DFT results

According to DFT (r2SCAN), CaY2S3 [Immm] has a reflectance dip wavelength of 440 nm and a reflectivity at the dip of 4 %.

According to DFT (r2SCAN), Ti3RhIr2Ga3 [P-62m] has a reflectance dip wavelength of 410 nm and a reflectivity at the dip of 46 %.

According to DFT (r2SCAN), HfAgGa [P-6m2] has a reflectance dip wavelength of 740 nm and a reflectivity at the dip of 51 %.

At the DFT (r2SCAN) level, SrPd4Al6 [P-6m2] shows a reflectance dip wavelength of 410 nm and a reflectivity at the dip of 39 %.

According to DFT (r2SCAN), LiCu2O3 [Pmmn] has a reflectance dip wavelength of 650 nm and a reflectivity at the dip of 35 %.

At the DFT (r2SCAN) level, La6PtAu5 [Immm] shows a reflectance dip wavelength of 740 nm and a reflectivity at the dip of 54 %.

According to DFT (r2SCAN), Mg2PtAg [Pmmm] has a reflectance dip wavelength of 480 nm and a reflectivity at the dip of 64 %.

According to DFT (r2SCAN), Hf3Zn2Ga4 [C2/m] has a reflectance dip wavelength of 440 nm and a reflectivity at the dip of 47 %.

At the DFT (r2SCAN) level, YPtZn11 [C2/m] shows a reflectance dip wavelength of 480 nm and a reflectivity at the dip of 55 %.

At the r²SCAN+rVV10 level, Y8Te4Se3S [R-3m] shows a reflectance dip wavelength of 400 nm and a reflectivity at the dip of 18 %.

At the DFT (r2SCAN) level, Y5Ru3 [I4/mcm] shows a reflectance dip wavelength of 560 nm and a reflectivity at the dip of 53 %.

According to DFT (r2SCAN), Sr3Ga2Ge2 [C2/m] has a reflectance dip wavelength of 600 nm and a reflectivity at the dip of 39 %.